{"compound": "amorphous In-Ga-Zn oxide (In:Ga:Zn = 5:1:6)", "system": "Ga atom (bonded to 4 O; 3.55 Å from the defect) at interstitial H (charge +1; as a hydroxyl; nearest metals In at 2.4 Å, Zn at 2.5 Å, In at 2.6 Å, In at 2.7 Å and In at 3.0 Å)", "method": "HSE06 on r2SCAN geometries", "remark": "such values missed their lab check; a learned potential made the glass; the sign means little, as η is near 1", "⁷¹Ga quadrupolar coupling constant C_Q [MHz]": 15.8}
{"compound": "amorphous indium gallium oxide with an atomic In:Ga ratio of 1:5", "system": "Ga atom (with a share of the trapped electrons; neighbours O at 1.85, 1.86 and 1.92 Å; nearest metal Ga at 2.44 Å; 4.18 Å from the defect) at interstitial H (charge -1; as a hydroxyl; nearest metals Ga at 2.6 Å, Ga at 2.6 Å, Ga at 2.7 Å, Ga at 2.8 Å and Ga at 3.0 Å)", "method": "HSE06 on r2SCAN geometries", "remark": "such values missed their lab check; a learned potential made the glass; metals trap two of the electrons, and in HSE06 such forms are almost never as stable as charge +1; includes a lasting rearrangement of the glass", "⁷¹Ga quadrupolar coupling constant C_Q [MHz]": -20.8, "electric field gradient asymmetry parameter": 0.40}
{"compound": "amorphous Ga-Zn oxide (Ga:Zn = 1:1)", "system": "Ga atom (bonded to 4 O; 3.20 Å from the defect) at interstitial H (charge -1; as H on metal; nearest metals Zn at 1.7 Å, Zn at 1.7 Å, Ga at 3.1 Å, Ga at 3.2 Å and Ga at 3.4 Å)", "method": "LAK on r2SCAN geometries", "remark": "such values missed their lab check; a learned potential made the glass; usually not the lowest form at this charge", "⁷¹Ga quadrupolar coupling constant C_Q [MHz]": 33.5}
{"compound": "amorphous multicomponent oxide with In, Ga and Zn cations in a mole ratio of 3:2:1", "system": "Ga atom (bonded to 4 O; 3.49 Å from the defect) at an O vacancy (charge +2; the missing O was bonded to 1 In and 2 Ga; nearest metals Ga at 1.9 Å, Ga at 2.1 Å, In at 2.1 Å, In at 3.3 Å and Ga at 3.5 Å)", "method": "DFT-r2SCAN", "remark": "such values missed their lab check; a learned potential made the glass; includes a lasting rearrangement of the glass", "⁷¹Ga quadrupolar coupling constant C_Q [MHz]": -29.5, "electric field gradient asymmetry parameter": 0.52}
{"compound": "amorphous gallium zinc oxide with an atomic Ga:Zn ratio of 2:1", "system": "Ga atom (with a share of the trapped electrons; neighbours O at 1.85, 1.94 and 1.99 Å; nearest metal Ga at 2.38 Å; 2.45 Å from the defect) at interstitial H (charge -1; as a hydroxyl; nearest metals Ga at 2.4 Å, Zn at 2.5 Å, Ga at 2.7 Å, Zn at 2.8 Å and Ga at 2.9 Å)", "method": "LAK on r2SCAN geometries", "remark": "such values missed their lab check; a learned potential made the glass; metals trap two of the electrons; includes a lasting rearrangement of the glass; the sign means little, as η is near 1", "⁷¹Ga quadrupolar coupling constant C_Q [MHz]": -30.6, "electric field gradient asymmetry parameter": 0.87}
{"compound": "amorphous In-Ga-Zn oxide (In:Ga:Zn = 3:1:2)", "system": "Ga atom (bonded to 5 O; to 4 O without the defect; 2.29 Å from the defect) at interstitial H (charge +1; as a hydroxyl; nearest metals Ga at 2.3 Å, In at 2.7 Å, In at 2.7 Å, In at 2.9 Å and In at 2.9 Å)", "method": "LAK on r2SCAN geometries", "remark": "such values missed their lab check; a learned potential made the glass; includes a lasting rearrangement of the glass", "⁷¹Ga quadrupolar coupling constant C_Q [MHz]": -8.8}
{"compound": "amorphous gallium zinc oxide with an atomic Ga:Zn ratio of 5:1", "system": "Ga atom (bonded to 5 O; to 4 O without the defect; 2.72 Å from the defect) at interstitial H (charge -1; as a hydroxyl; nearest metals Ga at 2.3 Å, Ga at 2.4 Å, Ga at 2.6 Å, Ga at 2.7 Å and Zn at 3.1 Å)", "method": "DFT-r2SCAN", "remark": "such values missed their lab check; a learned potential made the glass; metals trap two of the electrons", "⁷¹Ga quadrupolar coupling constant C_Q [MHz]": -14.2, "electric field gradient asymmetry parameter": 0.46}
{"compound": "amorphous multicomponent oxide with In, Ga and Zn cations in a mole ratio of 1:4:1", "system": "Ga atom (bonded to 4 O; 4.00 Å from the defect) at an O vacancy (charge +2; the missing O was bonded to 3 Ga; nearest metals Ga at 1.7 Å, Ga at 2.3 Å, Ga at 2.3 Å, Ga at 3.4 Å and Ga at 3.6 Å)", "method": "HSE06 on r2SCAN geometries", "remark": "such values missed their lab check; a learned potential made the glass", "⁷¹Ga quadrupolar coupling constant C_Q [MHz]": 13.2}
{"compound": "amorphous indium gallium oxide with an atomic In:Ga ratio of 1:1", "system": "Ga atom (bonded to 4 O at 1.83 to 1.89 Å) (the lower in coupling of 2 such), defect-free quenched configuration #8", "method": "DFT-r2SCAN", "remark": "such values missed their lab check; a learned potential made the glass; the sign means little, as η is near 1", "⁷¹Ga quadrupolar coupling constant C_Q [MHz]": -16.0, "electric field gradient asymmetry parameter": 0.91}
{"compound": "amorphous-phase Ga2O3", "system": "Ga atom (bonded to 4 O and 1 H; to 5 O without the defect; 2.08 Å from the defect) at an O vacancy holding one H (charge +1; as H on metal; the missing O was bonded to 3 Ga; nearest metals Ga at 1.9 Å, Ga at 2.1 Å, Ga at 2.1 Å, Ga at 3.0 Å and Ga at 3.2 Å)", "method": "LAK on r2SCAN geometries", "remark": "such values missed their lab check; a learned potential made the glass", "⁷¹Ga quadrupolar coupling constant C_Q [MHz]": -19.6}
{"compound": "amorphous In-Ga-Zn oxide (In:Ga:Zn = 2:3:1)", "system": "Ga atom (bonded to 5 O at 1.86 to 2.02 Å), defect-free, quenched sample 4", "method": "HSE06 on r2SCAN geometries", "remark": "such values missed their lab check; a learned potential made the glass", "⁷¹Ga quadrupolar coupling constant C_Q [MHz]": 9.2}
{"compound": "InGaZnO4 (amorphous, quench rate = 3 K/ps)", "system": "Ga atom (bonded to 4 O; to 5 O without the defect; 2.43 Å from the defect) at an O vacancy (charge +2; the missing O was bonded to 2 Ga and 2 Zn; nearest metals Ga at 2.1 Å, Zn at 2.2 Å, Zn at 2.3 Å, Ga at 2.4 Å and In at 3.4 Å)", "method": "HSE06 on r2SCAN geometries", "remark": "such values missed their lab check; a learned potential made the glass; the sign means little, as η is near 1", "⁷¹Ga quadrupolar coupling constant C_Q [MHz]": -13.7}
{"compound": "amorphous indium gallium oxide with an atomic In:Ga ratio of 1:2", "system": "Ga atom (neighbours O at 1.80, 1.81, 1.83 and 1.93 Å; nearest metal Ga at 2.82 Å; 2.68 Å from the defect) at an O vacancy (charge +2; the missing O was bonded to 2 Ga; nearest metals Ga at 1.9 Å, Ga at 2.7 Å, Ga at 2.8 Å, In at 2.8 Å and Ga at 3.1 Å)", "method": "HSE06 on r2SCAN geometries", "remark": "such values missed their lab check; a learned potential made the glass", "⁷¹Ga quadrupolar coupling constant C_Q [MHz]": 25.6, "electric field gradient asymmetry parameter": 0.26}
{"compound": "amorphous indium gallium oxide with an atomic In:Ga ratio of 3:1", "system": "Ga atom (bonded to 4 O; to 5 O without the defect; 3.69 Å from the defect) at interstitial H (charge -1; as H on metal; nearest metals In at 1.8 Å, Ga at 2.1 Å, In at 2.7 Å, In at 2.9 Å and In at 3.3 Å)", "method": "LAK on r2SCAN geometries", "remark": "such values missed their lab check; a learned potential made the glass; usually not the lowest form at this charge", "⁷¹Ga quadrupolar coupling constant C_Q [MHz]": 16.9}
{"compound": "amorphous multicomponent oxide with In, Ga and Zn cations in a mole ratio of 1:3:2", "system": "Ga atom (bonded to 5 O; 3.14 Å from the defect) at interstitial H (charge -1; as H on metal; nearest metals In at 1.8 Å, In at 2.3 Å, Ga at 2.4 Å, Ga at 2.7 Å and Ga at 3.1 Å)", "method": "LAK on r2SCAN geometries", "remark": "such values missed their lab check; a learned potential made the glass; usually not the lowest form at this charge; includes a lasting rearrangement of the glass", "⁷¹Ga quadrupolar coupling constant C_Q [MHz]": -22.3}
{"compound": "amorphous In-Ga-Zn oxide (In:Ga:Zn = 1:2:1)", "system": "Ga atom (bonded to 4 O; 3.66 Å from the defect) at an O vacancy (charge 0; the missing O was bonded to 2 Ga and 1 Zn; nearest metals Ga at 1.6 Å, Ga at 1.9 Å, Zn at 2.6 Å, Ga at 3.0 Å and Ga at 3.1 Å)", "method": "LAK on r2SCAN geometries", "remark": "such values missed their lab check; a learned potential made the glass", "⁷¹Ga quadrupolar coupling constant C_Q [MHz]": -19.1}